{"formula": "monoclinic ZrO₂", "case": "nitrogen–chlorine defect pair (N_O–Cl_O), charge -1, spin 1/2, on the O site with 4 Zr at a mean 2.21 Å and the O site with 3 Zr at a mean 2.09 Å, about C1 symmetry, nucleus: O with 4 Zr at 2.15 to 2.28 Å, 3.75 Å from the atom with the most spin", "xc": "r2SCAN on HSE06 geometries", "remark": "in a test radical the isotropic part was over 25% off the all-electron value", "Fermi contact hyperfine coupling a_iso of ¹⁷O [MHz]": -2.53, "anisotropic ¹⁷O hyperfine coupling constant b (A∥ = a + 2b) [MHz]": -2.47}
{"formula": "monoclinic HfO₂", "case": "magnesium–carbon defect pair (Mg_Hf–C_O), charge -1, spin 1/2, on the O site with 3 Hf at a mean 2.08 Å, about C1 symmetry, nucleus: O with 4 Hf at 2.11 to 2.28 Å, 2.54 Å from the atom with the most spin", "xc": "r2SCAN on HSE06 geometries", "remark": "this charge is never the stable one; in a test radical the isotropic part was over 25% off the all-electron value", "Fermi contact hyperfine coupling a_iso of ¹⁷O [MHz]": -18.4, "anisotropic ¹⁷O hyperfine coupling constant b (A∥ = a + 2b) [MHz]": -4.80}
{"formula": "theta-Al₂O₃", "case": "silicon–magnesium defect pair (Si_Al–Mg_Al), charge +1, spin 1/2, on the Al site with 4 O at a mean 1.77 Å and the Al site with 6 O at a mean 1.93 Å, about C1 symmetry, nucleus: O with 3 Al at 1.76 to 1.89 Å, 2.96 Å from the atom with the most spin", "xc": "HSE06", "remark": "HSE06, which gave the structure, may spread the hole too far", "Fermi contact hyperfine coupling a_iso of ¹⁷O [MHz]": -5.37, "anisotropic ¹⁷O hyperfine coupling constant b (A∥ = a + 2b) [MHz]": -6.11, "e²qQ/h for ¹⁷O [MHz]": 2.46, "EFG asymmetry parameter η": 0.26, "site spin magnetisation (Voronoi-cell integration) [electrons]": 0.033, "s-projected spin magnetization within the atom's PAW sphere [electrons]": 0.001}
{"formula": "HfZrO₄", "sg": "Pc", "case": "vacancy–tantalum defect pair (Va_O–Ta_Hf), polar orthorhombic phase, Hf and Zr in alternate (001) planes, charge -2, spin 1/2, on the O site with 1 Hf and 2 Zr at a mean 2.11 Å, about C1 symmetry, nucleus: O with 2 Zr at 2.03 to 2.16 Å and 1 Hf at 2.09 Å, 3.61 Å from the atom with the most spin", "xc": "r2SCAN on HSE06 geometries", "remark": "in a test radical the isotropic part was over 25% off the all-electron value", "Fermi contact hyperfine coupling a_iso of ¹⁷O [MHz]": -7.70, "anisotropic ¹⁷O hyperfine coupling constant b (A∥ = a + 2b) [MHz]": -2.41}
{"formula": "low quartz (SiO₂)", "case": "lithium–aluminum defect pair (Liᵢ–Al_Si), charge -1, spin 1/2, about C1 symmetry, nucleus: O with 2 Si at 1.60 to 1.63 Å, 3.63 Å from the atom with the most spin", "xc": "PBEsol on HSE06 geometries", "remark": "this charge is never the stable one", "Fermi contact hyperfine coupling a_iso of ¹⁷O [MHz]": -32.8, "anisotropic ¹⁷O hyperfine coupling constant b (A∥ = a + 2b) [MHz]": -3.92, "e²qQ/h for ¹⁷O [MHz]": -5.07, "site spin magnetisation (Voronoi-cell integration) [electrons]": 0.037}
{"formula": "rock-salt MgO", "case": "sodium–boron defect pair (Na_Mg–B_Mg), charge -1, spin 1/2, about Cs symmetry, nucleus: O with 1 B at 1.57 Å and 5 Mg at 2.08 to 2.32 Å, 1.57 Å from the atom with the most spin", "xc": "HSE06", "Fermi contact hyperfine coupling a_iso of ¹⁷O [MHz]": -67.4, "anisotropic ¹⁷O hyperfine coupling constant b (A∥ = a + 2b) [MHz]": -5.53, "e²qQ/h for ¹⁷O [MHz]": -4.22, "EFG asymmetry parameter η": 0.10, "site spin magnetisation (Voronoi-cell integration) [electrons]": 0.043, "s-projected spin magnetization within the atom's PAW sphere [electrons]": 0.007}
{"formula": "β-Ga₂O₃", "case": "sulfur–iron defect pair (S_O–Fe_Ga), charge 0, spin 5/2, on the O site with 3 Ga at a mean 1.91 Å and the Ga site with 6 O at a mean 2.00 Å, about C1 symmetry, nucleus: O with 3 Ga at 1.86 to 2.10 Å and 1 Fe at 2.01 Å, 2.01 Å from the atom with the most spin", "xc": "HSE06", "Fermi contact hyperfine coupling a_iso of ¹⁷O [MHz]": -9.22, "anisotropic ¹⁷O hyperfine coupling constant b (A∥ = a + 2b) [MHz]": -2.61, "e²qQ/h for ¹⁷O [MHz]": -2.60, "EFG asymmetry parameter η": 0.32, "site spin magnetisation (Voronoi-cell integration) [electrons]": 0.094, "s-projected spin magnetization within the atom's PAW sphere [electrons]": 0.006}
{"formula": "zincite (ZnO)", "case": "nitrogen–silver defect pair (N_O–Ag_Zn), charge -1, spin 1/2, about C3v symmetry, nucleus: O with 4 Zn at 1.95 to 2.02 Å, 3.08 Å from the atom with the most spin, mean of 3 alike", "xc": "DD-PBE0 on HSE06 geometries", "Fermi contact hyperfine coupling a_iso of ¹⁷O [MHz]": -10.5, "anisotropic ¹⁷O hyperfine coupling constant b (A∥ = a + 2b) [MHz]": -3.01, "e²qQ/h for ¹⁷O [MHz]": 0.54, "site spin magnetisation (Voronoi-cell integration) [electrons]": 0.016}
{"formula": "ZrSiO₄", "sg": "I4₁/amd", "case": "vacancy–nitrogen defect pair (Va_O–N_O), charge +2, spin 1/2, about Cs symmetry, nucleus: O with 1 Si at 1.63 Å and 2 Zr at 2.15 to 2.21 Å, 2.97 Å from the atom with the most spin, mean of 2 alike", "xc": "HSE06", "Fermi contact hyperfine coupling a_iso of ¹⁷O [MHz]": -1.44, "anisotropic ¹⁷O hyperfine coupling constant b (A∥ = a + 2b) [MHz]": -1.17, "site spin magnetisation (Voronoi-cell integration) [electrons]": 0.005, "p-orbital spin population in the atom's PAW sphere [electrons]": 0.004}
{"formula": "cubic Y₂O₃", "sg": "Ia3̄", "case": "vacancy–nitrogen defect pair (Va_Y–N_O), charge -1, spin 1/2, on the Y site with 6 O at a mean 2.28 Å, about C1 symmetry, nucleus: O with 4 Y at 2.26 to 2.34 Å, 2.89 Å from the atom with the most spin", "xc": "r2SCAN on HSE06 geometries", "remark": "this charge is never the stable one; in a test radical the isotropic part was over 25% off the all-electron value", "Fermi contact hyperfine coupling a_iso of ¹⁷O [MHz]": -8.23, "anisotropic ¹⁷O hyperfine coupling constant b (A∥ = a + 2b) [MHz]": -4.11}
{"formula": "tetragonal SrTiO₃", "sg": "I4/mcm", "case": "vacancy–aluminum defect pair (Va_O–Al_Ti), charge +2, spin 1/2, on the O site with 4 Sr and 2 Ti at a mean 2.49 Å, about C1 symmetry, nucleus: O with 1 Al at 1.85 Å, 1 Ti at 2.28 Å and 4 Sr at 2.70 to 2.93 Å, with the most spin, mean of 2 alike", "xc": "HSE06", "remark": "some of the distortion may be the host's own", "Fermi contact hyperfine coupling a_iso of ¹⁷O [MHz]": -49.8, "anisotropic ¹⁷O hyperfine coupling constant b (A∥ = a + 2b) [MHz]": -75.4, "e²qQ/h for ¹⁷O [MHz]": -7.58, "EFG asymmetry parameter η": 0.29, "site spin magnetisation (Voronoi-cell integration) [electrons]": 0.475, "s-projected spin magnetization within the atom's PAW sphere [electrons]": 0.010}
{"formula": "rutile TiO2", "sg": "P42/mnm", "case": "Ru on Ti's site, charge +3, spin 1/2, about Cs symmetry, nucleus: O with 1 Ru at 1.74 Å and 2 Ti at 2.19 to 2.20 Å, 1.74 Å from the atom with the most spin", "xc": "DD-PBE0 on HSE06 geometries", "Fermi contact hyperfine coupling a_iso of ¹⁷O [MHz]": -0.28, "anisotropic ¹⁷O hyperfine coupling constant b (A∥ = a + 2b) [MHz]": 0.23, "e²qQ/h for ¹⁷O [MHz]": -2.71, "site spin magnetisation (Voronoi-cell integration) [electrons]": -0.009}